According to SCAN+rVV10, orthorhombic ZnTiO3 (Cmc21, No. 36) (remark: doubtful: it includes the strain energy of another functional's geometry) has an enthalpy of formation of -2.7 eV per atom. When ZnTiO3 (R-3) is measured, the formation enthalpy is -309.1 kcal/mol (298 K).

At the HSE06 level, rhombohedral V5Si (R-3m, No. 166) shows a bulk elastic modulus of 205 GPa.

At the PBEsol level, orthorhombic ordered HgS0.75Se0.25 (Pmm2, No. 25) (remark: without LO-TO splitting) shows a maximum zone-center phonon frequency (no LO-TO splitting) of 269 cm-1.

At the r2SCAN level, NiCo3 (Pmmm) (remark: without LO-TO splitting) shows a maximum zone-center phonon frequency (no LO-TO splitting) of 260 cm-1.

According to PET-OMAD-S (machine-learned potential), triclinic ZnAl2Se3Te (P1, No. 1) has a bulk elastic modulus of 39 GPa.

According to r2SCAN, Al4CN2O (I-42m) (at 6 GPa) has an a of 4.342 Å, a lattice parameter c of 8.874 Å, a D_calc of 3.255 g/cm³, a mean nearest-neighbor separation of 1.888 Å, a smallest first-neighbour distance of oxygen of 1.933 Å and a longest O bond length in the first coordination shell of 1.933 Å.

According to DD-RSH-CAM, AlB5N6 (P3m1) (at 10 GPa) has a theoretical Eg^dir of 7.191 eV.

At the HSE06 level, orthorhombic GaAlPBi (Pmm2, No. 25) (remark: doubtful: it includes the strain energy of another functional's geometry) shows an enthalpy of formation of -0.2 eV per atom.